Computed values

When Sr3MnFeO6 (space group R-3c, #167) is calculated with PBE+U, the volume per atom is 13.6 Å3/atom.